DFT results

Sc2Hf2BiSb (space group I4mm)
functional: r2SCAN meta-GGA
wavelength (dip in reflectance): 510 nm
reflectance (dip in reflectance): 35 %

orthorhombic Sc3 Zr5 (space group Cmmm)
functional: r2SCAN meta-GGA
plasma frequency: 3.32 eV
rms Fermi velocity: 2.58 ×10⁵ m/s
resistivity times mean free path: 12.9 ×10⁻¹⁶ Ω m²
lowest plasma frequency: 3.13 eV
highest plasma frequency: 3.53 eV
resistivity times mean free path along best axis: 11.4 ×10⁻¹⁶ Ω m²

orthorhombic Be4 Ca2 Pt5 (space group Fmmm)
functional: r2SCAN meta-GGA
interband ε2 (3 eV): 7.5
interband ε2 (5 eV): 4.9

monoclinic Ce2 Co1 Ni2 (space group C2/m)
functional: r2SCAN meta-GGA
net moment: 0.02 μB/atom

rhombohedral Al3 Au6 Ca2 (space group R-3c)
functional: r2SCAN meta-GGA
interband ε2 (0.5 eV): 94
interband ε2 (0.75 eV): 53
interband ε2 (1 eV): 41
interband ε2 (1.25 eV): 37
interband ε2 (1.5 eV): 25
interband ε2 (2 eV): 15

orthorhombic magnesium carbodiimide (space group Pnma)
functional: r2SCAN meta-GGA
hole mass (along b): 0.81 m_e
hole mass (along c): 14 m_e

monoclinic Cu1 La1 Mg1 S3 (space group P21/m)
functional: r2SCAN meta-GGA
mean Bader charge (La): 1.89 e
mean Bader charge (Cu): 0.40 e
mean Bader charge (Mg): 1.71 e
mean Bader charge (S): -1.34 e

Cs7TaP4 (space group Pmn21)
functional: r2SCAN+rVV10
mean Bader basin volume (Cs): 38.5 Å³
mean Bader basin volume (Ta): 16.9 Å³
mean Bader basin volume (P): 41.4 Å³